Simulation summary

| Compound | Space group | Theory | Calculated least direct gap [eV] | Calculated band gap with spin-orbit coupling [eV] | Calculated least direct gap with spin-orbit coupling [eV] |
|---|---|---|---|---|---|
| La6Sb4O12Te3 | Fd-3m | DFT-HSE06 | 1.12 | 1.09 | 1.09 |